Formula  System  Method  Remark  Reaction energy (each species adsorbed separately) [eV]
reaction Ir(acac)(CO)2* → Ir(CH3C(O)CC(CH3)O)(CO)2* + H* on Ir(111) precovered with 5.6 CO per nm²  1.61 nm² cell, acac: acetylacetonate  optB88-vdW//rev-vdW-DF2  this method puts whole depositions too far uphill  -0.29